Calculated properties

Sr2HfGeO6 (P4/mmm, No. 123) by r²SCAN => modulus of rigidity 117 GPa, tensile modulus 288 GPa, Poisson coefficient 0.23, D_calc 6.90 g cm⁻³, bulk modulus B 178 GPa, elastic anisotropy (universal index) 0.04
CH3Cl3Te (P21/c, No. 14) by r²SCAN+rVV10 shifted to the HSE06 gap => long-wavelength refractive index 1.98, high-frequency dielectric constant 3.92, n(589 nm) 2.06, long-wavelength birefringence 0.245, birefringence Δn at 589 nm 0.288, Abbe number V_d 17
C12H12BiCl3N2 (P-1, No. 2) by r²SCAN+rVV10 => DOS effective mass m_d* of the conduction band 2.3 m_0, N_C (300 K) 8.7e+19 cm^-3, energy separation to the next conduction band 0.00 eV, hole eff. mass 5.0 m_0, m*_DOS,h 5.0 m_0, effective density of states for holes at room temperature 2.8e+20 cm^-3
K2MgPu3O12 (P-1, No. 2) by r²SCAN+U => Mg quadrupolar coupling constant C_Q (absolute value) 2.62 MHz, highest Mg NQR frequency 0.704 MHz
Li2CaUF8 (I-4, No. 82) by HSE => calculated VBM–CBM gap 3.4 eV
NiSeO2 (Pm) by r²SCAN+U => volume dependence of the magnetic moment, ∂ln m/∂ln V 0.24, bulk modulus B 46.4 GPa
Ca2ZnBi2 (Ibam) by r²SCAN+rVV10 => Zn 3d orbital occupancy per atom 10, occupied Zn 3d band center relative to the Fermi level -7.84 eV, Bi 6s orbital occupancy per atom 1.8, occupied Bi 6s band center relative to the Fermi level -10.93 eV, Bi 6p orbital occupancy per atom 4.8, occupied Bi 6p band center relative to the Fermi level -2.13 eV
Pd6Al (R-3m, No. 166) by r²SCAN => Pd 4d partial density of states at the Fermi level per eV per Pd atom 0.81, Al 3p partial density of states at the Fermi level per eV per Al atom 0.24
Gd2Co3Si5 (Ibam) by r²SCAN => Gd 5d orbital occupancy per atom 2.5, occupied Gd 5d band center relative to the Fermi level -3.10 eV, Gd 4f orbital occupancy per atom 7.1, occupied Gd 4f band center relative to the Fermi level -4.68 eV, Co 3d orbital occupancy per atom 8.0, occupied Co 3d band center relative to the Fermi level -1.84 eV
BaPd2GaSn (P4/nmm, No. 129) by r²SCAN => optical dielectric constant (real part, 633 nm) -12, imaginary part of the dielectric function at 633 nm 14
C8H6O4S2W (P-1, No. 2) by HSE => calculated VBM–CBM gap 2.5 eV
Sr2RhIrSi2 (P-4m2, No. 115) by r²SCAN+rVV10 => wavelength of the dip in reflectivity 410 nm, reflectance at the local minimum of the reflection spectrum 28 %